DFT results

- InAlP2 (P-4m2) with Sn on 6.25% of the Al sites (6.8×10²⁰ cm⁻³), ordered alloy, periodic array of neutral dopants, at the undoped r2SCAN lattice, no spin-orbit coupling: LAK on r2SCAN geometries (remark: not checked against measurements) undoped-host energy of the Γ–Z conduction valley 0.21 of the way from Γ toward Z, measured from the CBM 0.137 eV, change upon doping in the energy offset from the CBM of the conduction valley at fractional position 0.21 on the path from Γ to Z -0.040 eV, conduction valley energy at R relative to the CB edge, undoped host 0.323 eV, Δ energy of the R conduction valley above the CBM, doped vs. undoped 0.019 eV
- InAlP2 (P-4m2) with Zn on 3.12% of the In sites (3.4×10²⁰ cm⁻³), ordered alloy, periodic array of neutral dopants, at the undoped r2SCAN lattice, no spin-orbit coupling: LAK on r2SCAN geometries (remark: not checked against measurements) undoped-host energy of the Γ–Z conduction valley 0.21 of the way from Γ toward Z, measured from the CBM 0.137 eV, change upon doping in the energy offset from the CBM of the conduction valley at fractional position 0.21 on the path from Γ to Z -0.006 eV, conduction valley energy at R relative to the CB edge, undoped host 0.323 eV, Δ energy of the R conduction valley above the CBM, doped vs. undoped -0.009 eV